Calculated properties

Within r2SCAN, substitutional N on an O site near the amorphous Al2O3/amorphous InGa3Zn2O8 interface (site in the amorphous Al2O3 film, 1.8 Å off interface 1, bonds to 2 aluminum and 1 gallium) (remark: one site in one model; the glass itself may hold the carrier; includes a wider rearrangement of the stack; the same calculation in HSE06 missed its lab check) is found to have a transition level above valence band of amorphous InGa3Zn2O8 (+2/+1) of 0.88 eV.
Within TASK, oxygen vacancy with incorporated sulfur near the interface between amorphous HfO2 and the amorphous InGa3Zn2O8 beneath it (0.2 angstroms inside the HfO2 (amorphous) from interface 1) (remark: one site in one model; a metastable level in HSE06; the glass itself may hold the carrier; the passivant doesn't stay bonded at the defect; includes a wider rearrangement of the stack; an unsure charge correction; the same calculation in HSE06 missed its lab check) is found to have a transition level above valence band of amorphous InGa3Zn2O8 (+6/+5) of 2.05 eV.